Computed values

Calculations on the O atom (of those within 4 Å) whose 1s level changes most at interstitial H (charge -1) in amorphous InGaO_x (In/Ga = 1/1) with HSE06 ΔSCF on r²SCAN geometries (remark: not checked against measurements; a learned potential made the glass; some sites include a lasting rearrangement of the glass; most sites probably have a lower form) yield a scatter (1σ) of the core-level O 1s binding-energy shift (over 16 sites) of 0.40 eV.
Calculations on a hydroxyl's O at interstitial H (charge +1) in amorphous GaZnO_x (Ga/Zn = 5/1) with r²SCAN ΔSCF (remark: a learned potential made the glass; some sites include a lasting rearrangement of the glass) yield a scatter (1σ) of the core-level O 1s binding-energy shift (over 8 sites) of 0.31 eV.
Calculations on a hydroxyl's O at an O vacancy holding two H (charge +2) in amorphous phase of InGaZnO$_4$ (270 K/ps quench) with r²SCAN ΔSCF (remark: a learned potential made the glass; some sites include a lasting rearrangement of the glass) yield a scatter (1σ) of the core-level O 1s binding-energy shift (over 8 sites) of 0.40 eV.
Calculations on the O atom (of those within 4 Å) whose 1s level changes most at interstitial H (charge -1) in amorphous In-Ga-Zn oxide (In:Ga:Zn = 2:1:1) with r²SCAN ΔSCF (remark: not checked against measurements; a learned potential made the glass; some sites include a lasting rearrangement of the glass; most sites probably have a lower form) yield a scatter (1σ) of the core-level O 1s binding-energy shift (over 27 sites) of 0.40 eV.
With r²SCAN ΔSCF, we obtain for a hydroxyl's O at interstitial H (charge -1; with two electrons trapped on metals) in amorphous In2O3 (remark: a learned potential made the glass; most sites may ionize in a larger cell; some sites aren't minima in HSE06; most sites include a lasting rearrangement of the glass; most sites are probably less stable than at charge +1) a scatter (1σ) of the core-level O 1s binding-energy shift (over 16 sites) of 0.25 eV.
With r²SCAN ΔSCF, we obtain for the O atom (of those within 4 Å) whose 1s level changes most at interstitial H (charge -1) in amorphous In-Ga-Zn oxide (In:Ga:Zn = 1:4:1) (remark: not checked against measurements; a learned potential made the glass; some sites include a lasting rearrangement of the glass; most sites probably have a lower form) a scatter (1σ) of the core-level O 1s binding-energy shift (over 8 sites) of 0.51 eV.
With LAK ΔSCF on r²SCAN geometries, we obtain for the O atom (of those within 4 Å) whose 1s level changes most at interstitial H (charge -1) in amorphous In-Ga-Zn oxide (In:Ga:Zn = 4:2:3) (remark: not checked against measurements; a learned potential made the glass; some sites include a lasting rearrangement of the glass; most sites probably have a lower form) a scatter (1σ) of the core-level O 1s binding-energy shift (over 23 sites) of 0.42 eV.
With LAK ΔSCF on r²SCAN geometries, we obtain for the O atom (of those within 4 Å) whose 1s level changes most at an O vacancy holding one H (charge +1) in amorphous oxide with a metal composition of In:Ga:Zn = 5:1:3 (remark: not checked against measurements; a learned potential made the glass; some sites aren't minima in HSE06; some sites include a lasting rearrangement of the glass) a scatter (1σ) of the core-level O 1s binding-energy shift (over 12 sites) of 0.38 eV.
Calculations on a hydroxyl's O at an O vacancy holding two H (charge +2) in amorphous InGaO_x (In/Ga = 3/1) with r²SCAN ΔSCF (remark: a learned potential made the glass; some sites include a lasting rearrangement of the glass) yield a scatter (1σ) of the core-level O 1s binding-energy shift (over 4 sites) of 0.47 eV.
With r²SCAN ΔSCF, we obtain for the O atom (of those within 4 Å) whose 1s level changes most at an O vacancy holding one H (charge -1; with two electrons trapped on metals) in amorphous In-Ga-Zn oxide (In:Ga:Zn = 2:1:3) (remark: not checked against measurements; a learned potential made the glass; some sites may ionize in a larger cell; some sites include a lasting rearrangement of the glass; most sites are probably less stable than at charge +1) a scatter (1σ) of the core-level O 1s binding-energy shift (over 6 sites) of 0.47 eV.
Calculations on a hydroxyl's O at interstitial H (charge -1; with two electrons trapped on metals) in amorphous InZnO_x (In/Zn = 2/1) with LAK ΔSCF on r²SCAN geometries (remark: a learned potential made the glass; most sites may ionize in a larger cell; some sites aren't minima in HSE06; most sites include a lasting rearrangement of the glass; most sites are probably less stable than at charge +1) yield a scatter (1σ) of the core-level O 1s binding-energy shift (over 8 sites) of 0.33 eV.
With r²SCAN ΔSCF, we obtain for the O atom (of those within 4 Å) whose 1s level changes most at an O vacancy holding one H (charge -1; with two electrons trapped on metals) in amorphous In-Ga-Zn oxide (In:Ga:Zn = 1:3:2) (remark: not checked against measurements; a learned potential made the glass; some sites may ionize in a larger cell; some sites aren't minima in HSE06; some sites include a lasting rearrangement of the glass; most sites are probably less stable than at charge +1) a scatter (1σ) of the core-level O 1s binding-energy shift (over 17 sites) of 0.47 eV.